| Formula | Symmetry | Method | E_f [eV per atom] |
|---|---|---|---|
| V2SiO4 | Pnma | r2SCAN+U | -2.58 |